Simulation summary

| Compound | System | Theory | Result |
|---|---|---|---|
| gas-phase proton-transfer ligand exchange between WOCl4 and CH3CH(CH3)OH forming WO(CH3CH(CH3)O)Cl3 + HCl | - | ωB97X-D3(BJ) | W-O distance (new bond in the first product) 1.83 Å; W-O Mayer bond order (new bond in the first product) 1.23; Hirshfeld charge on the W in the first product 0.72 e; H-Cl distance (new bond in the second product) 1.28 Å; H-Cl Mayer bond order (new bond in the second product) 0.99 |
| fourth first-order saddle point for rupture of the W-O bond of the WO2(OH)-OWO2OH cluster (a model of WO3) by HF2⁻ in aqueous solution | 4 further explicit waters, etchant at 1 mol/L, a path on which the metal first binds the new group; at this point: W-O breaks | B3LYP-D4/C-PCM | W-O distance (bond to the leaving group) 3.213 Å; magnitude of the imaginary frequency 32 cm-1 |